Task: estimate the MACE-MPA-0 (machine-learned potential) result for the V_Hf⁰ defect (next to 6 C) in Hf4C3N (space group #221) (32-atom supercell, referenced to the pure elements).
Answer: defect formation enthalpy ΔHf 7.6 eV

Task: estimate the HSE06@PBE result for the B1 lead(II) selenide (001) surface (6.1 Å thick film).
Answer: calculated E_gap 1.6 eV
In experiments on bulk PbSe (Fm-3m), the band gap is 0.28 eV (direct).